We ran transition-state theory on ωB97M-V//r2SCAN+rVV10 on Mo(CO)6 adsorbed on a full inhibitor layer of pivalic acid (bound by tBuCOOH + OH* → C5H9O2* + H2O; 3.6 per nm²) on amorphous Al2O3 with 7.2 OH/nm² (in-plane cell area 1.11 nm², pressure of the gas 10 Pa) (remark: not checked against measurements; one patch of a glass that a learned potential made; the slab has a lower form; with estimated vibrations) and found that its log10 of the equilibrium fractional coverage by the intact molecule, ignoring reactions (250 °C) is -9.4.
When tricarbonyl(trimethylenemethane)ruthenium adsorbed on a full inhibitor layer of thiophene (bound by thiophene → C4H4S*; 2.5 per nm²) on bare Ru(0001) (1.57 nm² cell, gas at 10 Pa) is calculated with transition-state theory on optB88-vdW//r2SCAN+rVV10 (remark: not checked against measurements; with estimated vibrations), the log10 of the equilibrium fractional coverage by the intact molecule, ignoring reactions (250 °C) is -5.8.
When bis(ethylcyclopentadienyl)ruthenium adsorbed on a full inhibitor layer of aniline (bound by aniline → C6H6N* + ½ H2; 2.0 per nm²), less one molecule per cell, on bare W(110) (1.48 nm² cell, gas at 10 Pa) is calculated with transition-state theory on rev-vdW-DF2//r2SCAN+rVV10 (remark: not checked against measurements; with estimated vibrations), the log10 of the equilibrium fractional coverage by the intact molecule, ignoring reactions (250 °C) is 0.0.
When diethylzinc adsorbed on a full inhibitor layer of (dimethylamino)trimethylsilane (bound by SiMe3(NMe2) + H* → SiC3H9* + C2H7N; 2.8 per nm²) on amorphous SiO2 with 4.1 OH/nm² (in-plane cell area 1.45 nm², pressure of the gas 10 Pa) is calculated with transition-state theory on rev-vdW-DF2//r2SCAN+rVV10 (remark: not checked against measurements; one patch of a glass that a learned potential made; the slab has a lower form; with estimated vibrations), the log10 of the equilibrium fractional coverage by the intact molecule, ignoring reactions (250 °C) is -9.4.